With r²SCAN, we obtain for monoclinic Ni$_2$Co$_{16}$P$_9$ (Cm, no. 8) (dopants on nearby sites) a unit cell dimension a of 8.782 angstrom, a length of lattice vector b of 9.968 angstrom, a lattice parameter c of 6.614 angstrom and a shortest Ni–Ni distance of 2.505 angstrom.
With r2SCAN+D3(BJ), we obtain for chlorine replacing sulfur (next to 3 Sn) in monoclinic Sn$_3$HfS$_2$Se$_6$ (Pm, no. 6) (sublattice concentration 1/8) a unit cell dimension a of 6.588 angstrom, a length of lattice vector b of 3.772 angstrom, a lattice parameter c of 12.27 angstrom, a mean distance between the dopant and its 3 nearest neighbours of 2.804 angstrom and a relative change in mean atomic volume of -0.167 %.